{"formula": "germanium monosulfide", "sg": "Imm2, no. 44", "xc": "r²SCAN and r²SCAN+rVV10", "highest longitudinal-optic (LO) polar mode frequency [cm-1]": 339}
{"formula": "Ag2CdSiSe3S", "sg": "Cm, no. 8", "xc": "r²SCAN and r²SCAN+rVV10", "highest longitudinal-optic (LO) polar mode frequency [cm-1]": 503}
{"formula": "Zn3MnSe4", "sg": "I-42m, no. 121", "xc": "r²SCAN and PBEsol+U", "highest longitudinal-optic (LO) polar mode frequency [cm-1]": 246}
{"formula": "ZnCoF5", "sg": "C2/c, no. 15", "xc": "r²SCAN+U and HSE06", "highest longitudinal-optic (LO) polar mode frequency [cm-1]": 707}
{"formula": "Ba3SrSi8O8N8", "sg": "P1, no. 1", "xc": "r2SCAN meta-GGA", "highest longitudinal-optic (LO) polar mode frequency [cm-1]": 1088}
{"formula": "Ba5V3O12F apatite", "xc": "r2SCAN meta-GGA", "highest longitudinal-optic (LO) polar mode frequency [cm-1]": 895}
{"formula": "Cs4SnO4", "sg": "P21/c, no. 14", "xc": "r²SCAN and r²SCAN+rVV10", "highest longitudinal-optic (LO) polar mode frequency [cm-1]": 644}
{"formula": "TlLuTe2", "sg": "R-3m", "xc": "r²SCAN and r²SCAN+rVV10", "highest longitudinal-optic (LO) polar mode frequency [cm-1]": 160}
{"formula": "MnFe2Sb2(PO4)6", "sg": "R-3, no. 148", "xc": "r²SCAN+U and HSE06", "highest longitudinal-optic (LO) polar mode frequency [cm-1]": 1292}
{"formula": "LiSrSb", "sg": "Pnma, no. 62", "xc": "r²SCAN and r²SCAN+rVV10", "highest longitudinal-optic (LO) polar mode frequency [cm-1]": 349}
{"formula": "tin(IV) selenite", "sg": "P21/c, no. 14", "xc": "r2SCAN meta-GGA", "highest longitudinal-optic (LO) polar mode frequency [cm-1]": 895}
{"formula": "Na4Ga3Si3O12Cl", "sg": "P-43n", "xc": "r2SCAN meta-GGA", "highest longitudinal-optic (LO) polar mode frequency [cm-1]": 1023}